Calculated properties

Crystal; System; Functional; Remark; Result
near-interface C_O in an a-SiO₂/a-InGaZnO₄ stack; 4.0 Å into the amorphous InGaZnO4 from interface 1; r2SCAN meta-GGA; "one site in one model; one charge is only metastable; includes a wider rearrangement of the stack; an unsure charge correction; the same calculation in HSE06 missed its lab check"; defect level (+6/+5) above E_V of a-InGaZnO₄ 3.00 eV
Cu on Ga's site near the interface of amorphous Al2O3 on amorphous InGaZnO4; 0.5 Å into the amorphous InGaZnO4 from interface 2, at a site bonded to 5 O; TASK; "one site in one model; one charge is only metastable; the glass itself may hold the carrier"; defect level (-1/-2) above E_V of a-InGaZnO₄ 2.56 eV